| compound | case | experiment | functional | remark | result |
|---|---|---|---|---|---|
| Zn in place of Ge at the interface of GaAs on Ge(110) | 1.46×10¹⁴ per cm² | - | r2SCAN | - | segregation energy relative to bulk germanium -0.16 eV |
| Ru in Ta at 700 K | - | - | r2SCAN | - | Gibbs energy of GB segregation -0.285 eV; GB segregation energy at the energetically preferred site -0.154 eV; volume misfit of the solute atom -5.718 Å^3 |
| AlAs/Ge heterojunction, pseudomorphic on GaAs(110) | - | the interface of Ge with AlAs: conduction band offset 0.67 eV (AlAs's edge is the higher, average over several interfaces, amorphous or crystalline Ge, photoemission) | HSE06 + spin-orbit coupling | this method failed a lab check: barrier for electrons | conduction band lineup (Ge measured from AlAs) 0.000 eV |
| rhombohedral PdCoO2(01-15)/orthorhombic GeS(100) | - | - | r²SCAN+rVV10 with HSE06 band edges | this method failed a lab check: a barrier's change between two metals on one substrate | Schottky barrier height for electrons 0.52 eV; Schottky barrier height for holes 1.17 eV |
| amorphous Al0.8Nd0.2O1.5 deposited on GaN | - | - | r²SCAN with hybrid band edges | a learned potential made the glass; this method failed a lab check: barrier for electrons; 4f levels left out | electron tunneling barrier 2.127 eV |
| Fm-3m PbS(110) on Fddd InOF(101) | - | - | r²SCAN+rVV10 with HSE06 band edges | - | valence band lineup (PbS measured from InOF) 2.70 eV |
| cubic YP(100)/SiO2(001) [P4_12_12] | - | - | r²SCAN+rVV10 with HSE06 band edges | this method failed a lab check: a barrier's change between two metals on one substrate | Schottky barrier height for electrons 3.37 eV; Schottky barrier height for holes 4.19 eV |
| rock-salt HoAs(100) on top of tetragonal CuAl2(110) | - | - | r²SCAN+rVV10 | - | ideal work of separation 1.49 J/m2; shortest interatomic distance across the interface 2.42 Å; contact potential difference (CPD) -0.41 eV |
| CrP2–GaN(0001) interface | - | - | r2SCAN | - | interface energy 1.71 J/m2 |
| MgTiO3(10−14) covered by Re(0001) | - | - | r²SCAN+rVV10 | this method failed a lab check: a work of adhesion's change between two substrates | ideal work of separation 1.42 J/m2; work of adhesion W_ad (at most 2γ_metal) 1.42 J/m2; Young's contact angle 124 deg |
| tetragonal TiAl3(001)/orthorhombic Bi2GeO5(100) | - | - | r²SCAN+rVV10 with HSE06 band edges | this method failed a lab check: a barrier's change between two metals on one substrate | Schottky barrier height for holes 2.12 eV |
| Im-3m K(100) on I-42m Ag2ZnSnS4(001) | - | - | r²SCAN+rVV10 with HSE06 band edges | this method failed a lab check: a barrier's change between two metals on one substrate | Schottky barrier height for electrons 0.17 eV; Schottky barrier height for holes 1.16 eV |
| Pmmn Cu3Al(001) on P63/mmc C(0001) | - | - | r²SCAN+rVV10 | - | ideal work of separation 0.49 J/m2; shortest interatomic distance across the interface 3.03 Å; contact potential difference (CPD) 0.48 eV |
| cubic V3Sb(100) on top of orthorhombic Ni3B(001) | - | - | r²SCAN+rVV10 | - | ideal work of separation 4.57 J/m2; shortest interatomic distance across the interface 2.17 Å; contact potential difference (CPD) -1.29 eV |
| ErBi–SiGe(001) interface | - | - | r²SCAN with HSE06 band edges | this method failed its lab check; 4f levels left out | Schottky barrier height for electrons 0.33 eV; Schottky barrier height for holes 0.71 eV |
| film of orthorhombic Sr2Sn(100) on rhombohedral NaHF2(11-20) | - | - | r²SCAN+rVV10 with HSE06 band edges | - | valence band lineup (Sr2Sn measured from NaHF2) 7.94 eV; conduction band lineup (Sr2Sn measured from NaHF2) -0.94 eV |
| InxGa1−xAs (x = 0.625)/In0.9375Al0.0625As0.75P0.25 heterojunction, pseudomorphic on InP(001) | - | - | HSE06 + spin-orbit coupling | - | conduction band lineup (In0.9375Al0.0625As0.75P0.25 measured from In0.625Ga0.375As) 0.106 eV; valence band lineup (In0.625Ga0.375As measured from In0.9375Al0.0625As0.75P0.25) 0.064 eV; calculated band gap E_g of In0.625Ga0.375As 0.536 eV; calculated band gap E_g of In0.9375Al0.0625As0.75P0.25 0.706 eV |
| InxAl1−xN (x = 0.25)/In0.25Al0.625Ga0.125N heterojunction, pseudomorphic on GaN(0001) | - | - | HSE06 + spin-orbit coupling | this method failed a lab check: barrier for holes | valence band lineup (In0.25Al0.75N measured from In0.25Al0.625Ga0.125N) -0.099 eV |
| P-4m2 Si3Ge(112) [diamond structure (110)] on I-42d MgGeP2(110) | - | - | r²SCAN+rVV10 | not checked against measurements | valence band lineup (Si3Ge measured from MgGeP2) 0.96 eV; conduction band lineup (Si3Ge measured from MgGeP2) -0.27 eV |
| film of crystalline W3VC4 on amorphous Al2O3 | - | - | r2SCAN | a learned potential made the glass; this method failed its lab check | gate electrode EWF 4.119 eV |
| bilayer Mg2Al2Se5 | - | - | r²SCAN+rVV10 | - | interfacial normal stiffness 36.8 GPa/nm; tangential interface stiffness (K_t) 9.6 GPa/nm; van der Waals gap (nucleus to nucleus) 3.353 Å |
| film of tetragonal InGaP2(112) [zincblende (110)] on tetragonal AlInP2(112) [zincblende (110)], lattice match 2 | - | - | r²SCAN+rVV10 with HSE06 band edges | not checked against measurements | valence band lineup (InGaP2 measured from AlInP2) 0.29 eV; conduction band lineup (InGaP2 measured from AlInP2) -0.11 eV |
| hexagonal Dy(10-10) on top of orthorhombic KNbO3(100) | - | - | r²SCAN+rVV10 | this method failed a lab check: work of separation | ideal work of separation 2.20 J/m2 |
| vertical ZrNCl/MoS2 heterostructure of monolayers | - | - | r²SCAN+rVV10 with HSE06 band edges | - | conduction band lineup (ZrNCl measured from MoS2) -0.360 eV |
| NiSi2(111) covered by Au(001) | - | - | r²SCAN+rVV10 | - | ideal work of separation 2.42 J/m2; work of adhesion W_ad (at most 2γ_metal) 2.42 J/m2; Young's contact angle 42 deg; equilibrium interfacial distance d_0 1.93 Å |
| film of orthorhombic Au2O3(100) on fluorite CaF2(111) | - | - | r²SCAN+rVV10 with HSE06 band edges | - | valence band lineup (Au2O3 measured from CaF2) 2.74 eV; conduction band lineup (Au2O3 measured from CaF2) -4.25 eV |
| Li on InP(110) | - | - | r2SCAN | - | interface energy -3.01 J/m2 |
| orthorhombic Mo2C(010) on top of cubic CoSi(111) | - | - | r²SCAN+rVV10 | - | ideal work of separation 4.40 J/m2; shortest interatomic distance across the interface 1.89 Å; contact potential difference (CPD) -0.65 eV |
| film of crystalline Nb3TaN4 on amorphous HfO2, interfacial oxygen 2 nm⁻² | - | - | r²SCAN with HSE06 band edges | a learned potential made the glass; doubtful | Schottky barrier height for holes 3.542 eV |
| hexagonal Hf5Si3(10-10) on top of cubic SrTiO3(110) | - | - | r²SCAN+rVV10 | - | shortest interatomic distance across the interface 2.07 Å; interfacial dipole energy -0.19 eV |
| YRh5–CdTe(110) interface | - | - | r²SCAN with HSE06 band edges | this method failed its lab check | Schottky barrier height for electrons 0.04 eV; Schottky barrier height for holes 1.21 eV |
| Ge occupying the Si site at the junction of C49 TiSi2(010) with Si(001) | 1.69×10¹⁴/cm² | - | r2SCAN | an idealized interface; this method failed its lab check | Schottky barrier height for electrons 0.41 eV; p-type SBH 0.37 eV |